Within r2SCAN, orthorhombic CsCNS (100) [Pnma, orthorhombic] (slab thickness = 4.1 Å) is found to have a conduction band minimum below the vacuum level of 1.13 eV.
The (110) facet of orthorhombic TiFeB2 (titanium iron boride) [Pmn21, orthorhombic] (slab thickness = 8.0 Å) was studied in r2SCAN (remark: not the ground state; doubtful: it includes the strain energy of another functional's geometry), where its surface energy σ equals 3.18 J/m2.
Within LDA, the (100) surface of MoGeSi [I4mm] (8.2 Å film) (remark: doubtful: it includes the strain energy of another functional's geometry) is found to have a surface energy σ of 2.60 J/m2.
rhombohedral Co3NiO6 (cobalt nickel oxide) [R3, rhombohedral] was studied in r2SCAN, where its density of states within about 0.4 eV of the Fermi energy equals 0.333 states/eV per atom, its spin polarization P close to the Fermi level equals 81.70 % and its largest on-site spin moment equals 1.143 μB.